Calculated properties

isolated Pd adatom on Ru(0001)
functional: PBEsol
remark: the same calculation in r2SCAN+rVV10 missed its lab check on metal adatoms
adsorption energy from the free atom (negative if bound): -4.113 eV

inward diffusion of N at hexagonal MoSi2(10-11) terminated by Si, the most weakly bound atom of an adsorbed layer of 5.6 N atoms/nm² (4 per cell), with the others left on the surface, from its most stable site up to 2.15 Å deep to that 2.15 to 4.3 Å deep
functional: rev-vdW-DF2
remark: not checked against measurements; the layer reconstructs the surface, and other reconstructions may be lower; metastable, as a structure with another adatom moved lies lower; a lower route may have been missed
overall barrier (without zero-point energy): 2.17 eV
zero-point correction to the barrier: -0.03 eV
rate prefactor (300 °C): 7.6e+12 s⁻¹